DFT results

Pd4Ag5 (C2/m), Cu substituting for Pd (next to 8 Ag and 4 Pd), 1 in 16 by PET-OMat-S (machine-learned potential) → substitution energy 0.13 eV